## ScZnAlO₄ [R3m], (0001)-plane biaxial strain: -1%
PET-MAD-S 1.6 (machine-learned potential) results
volume: 10.7 Å³/atom